We ran DFT-HSE06 on CuPdZr (#107) (remark: doubtful: it includes the strain energy of another functional's geometry) and found that its formation energy per atom is -0.60 eV atom⁻¹. We ran RPA@r2SCAN on VTi (#221) (remark: not the ground state; doubtful: it includes the strain energy of another functional's geometry) and found that its formation energy per atom is 0.15 eV atom⁻¹. We ran DFT (LDA) on Mg5Pd (P4/mmm) and found that its formation energy per atom is -0.25 eV atom⁻¹. When NbSiC2 (#160) is calculated with DFT-PBEsol, the formation energy per atom is 0.13 eV atom⁻¹. We ran N12 on CdTa2O6 (cadmium metatantalate) (#44) (remark: doubtful: it includes the strain energy of another functional's geometry) and found that its formation energy per atom is -2.42 eV atom⁻¹. When Cd3Zn2Se2Te3 (R3m) is calculated with DFT-HSE06 (remark: doubtful: it includes the strain energy of another functional's geometry), the formation energy per atom is -0.66 eV atom⁻¹. We ran r2SCAN+D3(BJ) on SiSeS (#10) and found that its formation energy per atom is -0.55 eV atom⁻¹. We ran PBEsol+D3(BJ) on HgCd4STe4 (#160) (remark: doubtful: it includes the strain energy of another functional's geometry) and found that its formation energy per atom is -0.26 eV atom⁻¹. When AgAlSe2 (P-4m2) is calculated with rSCAN (remark: doubtful: it includes the strain energy of another functional's geometry), the formation energy per atom is -0.71 eV atom⁻¹. We ran DFT (LDA) on Pt2CuAl (P4/mmm) and found that its formation energy per atom is -0.71 eV atom⁻¹. When HfCd6O8 (#225) is calculated with DFT (LDA), the formation energy per atom is -1.75 eV atom⁻¹. When TaAsO5 (#129) is calculated with DFT-HSE06, the formation energy per atom is -2.10 eV atom⁻¹.